First-principles data

r²SCAN on r²SCAN+rVV10 geometries gives an unsupported 2-cation-layer HfO2 (100) slab cleaved from the cubic Fm-3m phase (bare surfaces, constrained to its original symmetry) (remark: not checked against measurements) a parent-crystal ΔE vs. bulk monoclinic (P21/c) of 233.2 meV per cation.